Computed values

| Formula | System | Theory | Remark | XPS chemical shift of Hf 4f7/2 from the substrate component [eV] | Initial-state part of BE(Hf 4f7/2) − BE(substrate Hf 4f7/2) [eV] | Screening component of the substrate-referenced hafnium 4f7/2 binding-energy shift [eV] |
|---|---|---|---|---|---|---|
| hydroxylated monoclinic HfO2(-111), with 2.3 terminal OH and 2.3 bridging OH per nm² | surface Hf atom (bonded to 6 O, and to Cl of the adsorbate; 1.6 Å below the adsorbate-free surface's top heavy atom; one of 3 alike) beside reacted SiCl4 (split into Cl3Si (on Hf and O) and Cl (on Hf)), coverage 0.76 per nm² | r2SCAN ΔSCF on r2SCAN+rVV10 geometries | its lab check passed, but had no case like this; other products may be lower; less sure for a transition metal in a compound | 0.33 | 0.24 | 0.09 |